{"compound": "WNi3Pd", "space_group": "Cm", "method": "r²SCAN", "V/N [Å^3/atom]": 12.3}
{"compound": "Ti2B", "space_group": "R3m", "method": "r2SCAN+SOC", "V/N [Å^3/atom]": 13.3}